{"compound": "BaMnF₃", "space_group": "Pm3̄m, #221", "method": "r²SCAN+U", "magnetization M [Bohr magnetons per atom]": 0.00}
{"compound": "Mn(NH₃)H₂", "space_group": "C2/m, #12", "method": "r²SCAN+rVV10", "enthalpy of formation [eV per atom]": -0.17}
{"compound": "ZrFe₄Co₆Au", "space_group": "P4/mmm, #123", "method": "GGA-PBE", "average volume per atom [Å^3/atom]": 12.6}
{"compound": "NH₄CoCl₃", "space_group": "P6₃, #173", "method": "r²SCAN+rVV10", "average volume per atom [Å^3/atom]": 13.5}